First-principles data

Within r²SCAN, GaNb2Rh9 (P4/mmm, #123) is found to have a mean Nb Bader volume of 11.8 Å3, a mean Rh Bader volume of 15.1 Å3 and a mean Ga Bader volume of 11.2 Å3.
N6YZr4 (Cmcm, #63) was studied in r²SCAN, where its mean Y Bader volume equals 12.8 Å3, its mean Zr Bader volume equals 11.0 Å3 and its mean N Bader volume equals 13.9 Å3.
Within r²SCAN, AmCs3F7 (Cm, #8) is found to have a mean Cs Bader volume of 36.5 Å3, a mean Am Bader volume of 15.4 Å3 and a mean F Bader volume of 17.2 Å3.
Within r²SCAN, Zr6C2O3N (C2/m) is found to have a mean Zr Bader volume of 12.2 Å3, a mean C Bader volume of 13.6 Å3, a mean O Bader volume of 12.3 Å3 and a mean N Bader volume of 12.4 Å3.
Cu3S3Y (R-3, #148) was studied in r²SCAN, where its mean Y Bader volume equals 14.0 Å3, its mean Cu Bader volume equals 12.8 Å3 and its mean S Bader volume equals 23.3 Å3.
I6K3LiNa2 (C2/m, #12) was studied in r2SCAN+rVV10, where its mean K Bader volume equals 22.2 Å3, its mean Na Bader volume equals 10.4 Å3, its mean Li Bader volume equals 4.7 Å3 and its mean I Bader volume equals 57.6 Å3.
Within r2SCAN+rVV10, C9H11N3O2S (P-1) is found to have a mean C Bader volume of 9.2 Å3, a mean H Bader volume of 4.9 Å3, a mean O Bader volume of 16.2 Å3, a mean N Bader volume of 12.4 Å3 and a mean S Bader volume of 30.8 Å3.
CrRh2Pt8 (C2/m) was studied in r²SCAN, where its mean Cr Bader volume equals 9.3 Å3, its mean Rh Bader volume equals 13.5 Å3 and its mean Pt Bader volume equals 15.9 Å3.